First-principles data

crystal, symmetry, method, result
Ba₂InGa, "P4/mmm, #123", r2SCAN, barium 5d density of states at the Fermi energy per eV per barium atom 0.054; indium 5s density of states at the Fermi energy per eV per indium atom 0.006; indium 5p density of states at the Fermi energy per eV per indium atom 0.052; gallium 4s density of states at the Fermi energy per eV per gallium atom 0.004; gallium 4p density of states at the Fermi energy per eV per gallium atom 0.083
RhPt₃Ge₂, "Pmc2₁, #26", r2SCAN, rhodium 4d density of states at the Fermi energy per eV per rhodium atom 0.51; platinum 5d density of states at the Fermi energy per eV per platinum atom 0.17; germanium 4s density of states at the Fermi energy per eV per germanium atom 0.030; germanium 4p density of states at the Fermi energy per eV per germanium atom 0.14
Zr₃AuC₂, "P6₃/mmc, #194", r2SCAN, zirconium 4d density of states at the Fermi energy per eV per zirconium atom 0.67; gold 5d density of states at the Fermi energy per eV per gold atom 0.096; carbon 2p density of states at the Fermi energy per eV per carbon atom 0.12
ScTe, "P-6m2, #187", r2SCAN+rVV10, scandium 3d density of states at the Fermi energy per eV per scandium atom 0.56; tellurium 5s density of states at the Fermi energy per eV per tellurium atom 0.002; tellurium 5p density of states at the Fermi energy per eV per tellurium atom 0.023
Sr3Mg2In9, Immm, r2SCAN, strontium 4d density of states at the Fermi energy per eV per strontium atom 0.46; indium 5s density of states at the Fermi energy per eV per indium atom 0.090; indium 5p density of states at the Fermi energy per eV per indium atom 0.32
Ca3YSb2, Immm, r2SCAN+rVV10, calcium 3d density of states at the Fermi energy per eV per calcium atom 0.33; yttrium 4d density of states at the Fermi energy per eV per yttrium atom 1.27; antimony 5s density of states at the Fermi energy per eV per antimony atom 0.003; antimony 5p density of states at the Fermi energy per eV per antimony atom 0.059
Cu₃Zn, "Pmmn, #59", r2SCAN, copper 3d density of states at the Fermi energy per eV per copper atom 0.078; zinc 3d density of states at the Fermi energy per eV per zinc atom 0.007
AgAu₂Zn₄, "P2₁/m, #11", r2SCAN, silver 4d density of states at the Fermi energy per eV per silver atom 0.031; gold 5d density of states at the Fermi energy per eV per gold atom 0.049; zinc 3d density of states at the Fermi energy per eV per zinc atom 0.005
Ti₈MnPd₃, "P4/mmm, #123", r2SCAN, titanium 3d density of states at the Fermi energy per eV per titanium atom 0.80; manganese 3d density of states at the Fermi energy per eV per manganese atom 1.28; palladium 4d density of states at the Fermi energy per eV per palladium atom 0.20
La₅Ir₄Sn₁₀, "P4/mbm, #127", r2SCAN, lanthanum 5d density of states at the Fermi energy per eV per lanthanum atom 0.53; lanthanum 4f density of states at the Fermi energy per eV per lanthanum atom 0.098; iridium 5d density of states at the Fermi energy per eV per iridium atom 0.46; tin 5s density of states at the Fermi energy per eV per tin atom 0.035; tin 5p density of states at the Fermi energy per eV per tin atom 0.29
tetragonal SrCrO₃, "P4/mmm, #123", r2SCAN+U, strontium 4d density of states at the Fermi energy per eV per strontium atom 0.097; chromium 3d density of states at the Fermi energy per eV per chromium atom 1.43; oxygen 2p density of states at the Fermi energy per eV per oxygen atom 0.40
NdNi₅Sn, "P6₃/mmc, #194", r2SCAN, neodymium 5d density of states at the Fermi energy per eV per neodymium atom 0.30; nickel 3d density of states at the Fermi energy per eV per nickel atom 0.67; tin 5s density of states at the Fermi energy per eV per tin atom 0.059; tin 5p density of states at the Fermi energy per eV per tin atom 0.38